{"compound": "Ti29N30", "space_group": "P3m1, No. 156", "system": "face: (0 1 15)", "method": "r2SCAN", "relative surface area of the {0 1 15} family on the equilibrium crystal shape (ECS) [%]": 25}